With harmonic transition-state theory on r2SCAN+rVV10//rev-vdW-DF2, we obtain for Mo(CO)6* dissociation into Mo(CO)5* and CO* on H-precovered Mo(110) (11.4 H/nm²) (A = 1.75 nm²) (remark: the same calculation in rev-vdW-DF2 missed its lab check on clean surfaces' barriers; may be too fast, as any rise to the separated fragments isn't counted) a log10 of the forward rate constant in s⁻¹ (200 °C) of 13.0, a log10 of the forward rate constant in s⁻¹ (300 °C) of 13.1, a log10 of the forward rate constant in s⁻¹ (400 °C) of 13.1 and a log10 of the reaction probability per collision from the gas (300 °C, if the layer doesn't block it) of 0.0.
With harmonic transition-state theory on RPBE//rev-vdW-DF2, we obtain for the reaction Ru(PhEt)* → Ru* + PhEt* on Ru(0001) (PhEt: ethylbenzene) (remark: DFT didn't follow the whole path) a log10 of the forward rate constant in s⁻¹ (200 °C) of -3.4, a log10 of the forward rate constant in s⁻¹ (300 °C) of -0.8, a log10 of the forward rate constant in s⁻¹ (400 °C) of 1.1 and a log10 of the backward rate constant in s⁻¹ (300 °C, per site at unit coverages) of 2.0.
With harmonic transition-state theory on optB88-vdW//rev-vdW-DF2, we obtain for the surface reaction NHN_ads → N$_2$_ads + H_ads on single-crystal Rh(211) (remark: the same calculation in rev-vdW-DF2 missed its lab check on barriers; the barrier may be far too high, as the path may not begin at the reactant's lowest pose) a log10 of the forward rate constant in s⁻¹ (200 °C) of 7.0, a log10 of the forward rate constant in s⁻¹ (300 °C) of 8.3, a log10 of the forward rate constant in s⁻¹ (400 °C) of 9.2 and a log10 of the backward rate constant in s⁻¹ (300 °C, per site at unit coverages) of -1.0.
Calculations on the surface reaction Ir(C$_2$H$_5$)Cl$_2$_ads → Ir(C$_2$H$_4$)Cl$_2$_ads + H_ads on single-crystal Ir(111) with harmonic transition-state theory on rev-vdW-DF2 (remark: this method missed its lab check on barriers; further bonds break past the saddle) yield a log10 of the forward rate constant in s⁻¹ (200 °C) of 13.0, a log10 of the forward rate constant in s⁻¹ (300 °C) of 13.1, a log10 of the forward rate constant in s⁻¹ (400 °C) of 13.1 and a log10 of the backward rate constant in s⁻¹ (300 °C, per site at unit coverages) of 10.0.